Calculated properties

alpha-Al₂O₃ (R3̄c, rhombohedral), substitutional calcium on the aluminum site, charge 0, spin 1/2, about C1 symmetry, nucleus: Ca with 6 O at 2.08 to 2.31 Å, part of the defect, 2.15 Å from the atom with the most spin by DD-PBE0 on HSE06 geometries → CQ(⁴³Ca) -4.98 MHz, ∫(ρ↑ − ρ↓) dV over the atom's Voronoi cell 0.014 electrons
cubic Y₂O₃, pair made of an oxygen vacancy and substitutional calcium on the yttrium site, charge 0, spin 1/2, on the Y site with 6 O at a mean 2.28 Å, about C1 symmetry, nucleus: Ca with 5 O at 2.27 to 2.36 Å, part of the defect, 4.22 Å from the atom with the most spin by DD-PBE0 on HSE06 geometries → CQ(⁴³Ca) -4.70 MHz, ∫(ρ↑ − ρ↓) dV over the atom's Voronoi cell 0.140 electrons